DFT results

Calculations on a Ga atom (bonded to 4 O; 3.84 Å from the defect) at an O vacancy (charge 0; the missing O was bonded to 1 In and 2 Ga; nearest metals In at 1.6 Å, Ga at 1.6 Å, Ga at 2.5 Å, Ga at 3.3 Å and Ga at 3.6 Å) in amorphous InGaZnO4 of low density (4.75 g/cm³) with r2SCAN (remark: such values missed their lab check; a learned potential made the glass; includes a lasting rearrangement of the glass) yield a ⁷¹Ga NMR quadrupolar coupling parameter C_Q of -18.5 MHz and a quadrupolar asymmetry parameter η$_Q$ of 0.32.